Q: What does PBEsol give for α-gallia in R3̄c, #167 (+4.5% [112̄0]/[11̄00] shear strain)?
A: The median photon energy hν for optical transitions is 9.371 eV, the energy relative to the unstrained structure is 6.373 meV/atom and the τ is 4.633 GPa.

Task: estimate the r2SCAN result for CdZn₅ in P6̄2m, #189.
Answer: density of states within about 0.2 eV of the Fermi energy 0.301 states/eV per atom

Task: estimate the PET-OMat-S (machine-learned potential) result for Mn₇Ga₂O₆ in C2/m, #12.
Answer: V/N 14.9 A^3/atom

Task: estimate the r²SCAN+D3(BJ) result for C₄S₆ in P2₁/c, #14 (remark: doubtful).
Answer: electron band mass 1.71 m₀

Q: What does PBEsol give for YCu₂AlGa in I4mm, #107 (under 5 GPa pressure)?
A: The density of states within about 0.2 eV of the Fermi energy is 0.509 states/eV per atom.

Task: estimate the HSE06 result for tantalum(V) oxide (Ta₂O₅) in C2/m, #12 (under 12 GPa pressure).
Answer: ρ 8.239 g cm⁻³, average nearest-neighbor distance ⟨dNN⟩ 1.894 Å, shortest Ta–neighbor distance in the first coordination shell 1.875 Å, distance from tantalum to the furthest atom in its first coordination sphere 2.022 Å and change in cell volume -29.49 %
As measured, Ta2O5 (tetragonal (high)) at ambient pressure has a density of 8.5 g/cm³.

Q: What does r2SCAN give for GaAl₂P₂As in P3m1, #156?
A: The calculated lowest direct band-gap energy E_dir is 1.821 eV.

Q: What does r2SCAN give for Ti₃MoNi₄ in R3̄m, #166?
A: The enthalpy of formation is -0.24 eV per atom.

Task: estimate the HISS result for LaCsSe2 in R-3m.
Answer: calculated lowest direct band-gap energy E_dir 3.572 eV

Q: What does AM05 give for barium chromate(V) (Ba₃Cr₂O₈) in R3̄m, #166?
A: The magnetic moment per atom is 0.15 Bohr magnetons per atom.

Task: estimate the r²SCAN+D3(BJ) result for Zr₃S₃Se₂Te in P3m1, #156 ((0001) in-plane biaxial strain of -0.8%).
Answer: relative change in the (0001) interplanar spacing 0.422 %

Q: What does rev-vdW-DF2 give for Pd₆TeSe₇ in Cm, #8?
A: The density of states within about 0.4 eV of the Fermi energy is 0.410 states/eV per atom.

Q: What does TASK give for BaAg₂SiTe₃Se in Cmm2, #35?
A: The hole effective mass mh* harmonically averaged over directions is 0.433 m₀.

Task: estimate the PBEsol result for CsBH₂F₂ in P1, #1.
Answer: enthalpy of formation -1.68 eV per atom

Task: estimate the r2SCAN result for CaTi₂O₄ in Cmcm, #63.
Answer: density of states within about 0.4 eV of the Fermi energy 0.425 states/eV per atom

Task: estimate the PBEsol result for TaNb₂SiC₄ in P3m1, #156 (ordered P3m1 structure with 40% unlike-atom pairs).
Answer: calculated VBM–CBM gap 0.00 eV

Task: estimate the PET-OMat-S (machine-learned potential) result for In₂BiTe in P4/mmm, #123.
Answer: V/N 31.5 A^3/atom

Task: estimate the HSE06 result for RhSn2 in Cmce (+1% biaxial strain in the (010) plane).
Answer: density of states within about 0.4 eV of the Fermi energy 0.295 states/eV per atom, energy relative to the unstrained structure 2.588 meV/atom and average in-plane stress (tensile positive) 2.059 GPa

Task: estimate the HSE06 result for IrNiCu₂ in C2/m, #12.
Answer: calculated VBM–CBM gap 0.00 eV

Task: estimate the PET-OMat-S (machine-learned potential) result for Pt₂Tl₃ in P3̄m1, #164.
Answer: modulus of rigidity (Hill average) 18.06 GPa, Young's modulus (Voigt–Reuss–Hill average) 50.30 GPa, elastic tensor component C11 92.59 GPa, elastic tensor component C12 68.26 GPa, elastic tensor component C13 64.91 GPa and elastic tensor component C33 126.0 GPa

Q: What does LDA give for Ga₈Te₅Se₃ in Pm, #6 (ordered Pm structure with 53% unlike-atom pairs)?
A: The calculated lowest direct band-gap energy E_dir is 0.392 eV.

Q: What does PBEsol+D3(BJ) give for orthorhombic ZnGeN2 in Pna21 (+2% uniaxial strain along [001])?
A: The hole effective mass mh* harmonically averaged over directions is 0.470 m₀.

Q: What does PBEsol give for Ba₃Sc₄O₉ in R3, #146 (using the Sr₃Sc₄O₉ cell parameters)?
A: The average nearest-neighbor distance ⟨dNN⟩ is 2.155 Å and the average distance from the Ba site to its first coordination shell is 2.753 Å.

Q: What does MVS give for cubic ScPb₂TaO₆ (under 6 GPa pressure)?
A: The hole effective mass mh* harmonically averaged over directions is 0.447 m₀.

Task: estimate the PBEsol result for MnFeCoNi in Pmmm (at 3 GPa).
Answer: density of states within about 0.4 eV of the Fermi energy 1.335 states/eV per atom and largest atomic spin magnetic moment 2.252 μB

Q: What does PBEsol give for NaBaCdSb in F-43m?
A: The enthalpy of formation is -0.53 eV per atom.

Task: estimate the HSE06 result for TaIr5 in C2/m.
Answer: V/N 14.5 A^3/atom

Q: What does LDA give for SrBaZrVO₆ in F4̄3m, #216 (remark: doubtful: it includes the strain energy of another functional's geometry)?
A: The enthalpy of formation is -3.40 eV per atom.

Task: estimate the PET-OMat-S (machine-learned potential) result for Hf₂NbGa in Cmcm, #63.
Answer: K0 121 GPa

Task: estimate the PBEsol result for CsCl-type MnRh.
Answer: magnetic moment per atom 2.03 Bohr magnetons per atom

Task: estimate the RPA@r²SCAN result for CoCrF₆ in R3̄, #148.
Answer: enthalpy of formation -2.42 eV per atom

Q: What does LDA give for BaAu₂Al₂ in C2/m, #12 (under 0.5 GPa pressure)?
A: The density of states within about 0.2 eV of the Fermi energy is 0.646 states/eV per atom.